Simulation summary

Pb$_{2}$Bi$_{2}$Te$_{5}$ in P-3m1, No. 164 was studied in r²SCAN+rVV10, where its Pb–Te nearest-neighbor distance equals 3.02 Å and its Bi–Te nearest-neighbor distance equals 3.07 Å. Within r²SCAN+rVV10, TcO3F in P21/c is found to have a Tc–O nearest-neighbor distance of 1.66 Å and a Tc–F nearest-neighbor distance of 2.02 Å.